{"formula": "Ag3 Au3 In1 Sn1", "sg": "No. 187", "case": "(3,3) superlattice", "xc": "r2SCAN", "E_f [eV per atom]": -0.1}
{"formula": "Se2 Sn1 Zn1", "sg": "No. 6", "xc": "PBEsol", "E_f [eV per atom]": -0.4}
{"formula": "Ag2 Bi1 Li4 Sb1", "sg": "No. 123", "case": "(1,1) superlattice", "xc": "AM05", "remark": "doubtful: the cells may differ in a second way, such as a distortion that only some of them made, so their differences needn't come from the stated change", "DOS within ~0.4 eV of EF [states/eV per atom]": 0.171}
{"formula": "Cd1 Cu1 K1 S2", "sg": "No. 119", "xc": "MACE-MPA-0 (machine-learned potential)", "maximum zone-centre phonon frequency ω_max of the modelled cell [cm⁻¹]": 246.2}